Simulation summary

Mo(CO)2(NO) on Mo(111) / rev-vdW-DF2 / shortest bond between an Mo atom of the adsorbate and an Mo atom of the surface 2.62 Å / nearest-neighbour C_ads–Mo_surf distance 2.22 Å / nearest-neighbour O_ads–Mo_surf distance 2.12 Å / nearest-neighbour N_ads–Mo_surf distance 2.04 Å / longest intra-adsorbate Mo-C bond length 2.00 Å / longest intra-adsorbate C-O bond length 1.28 Å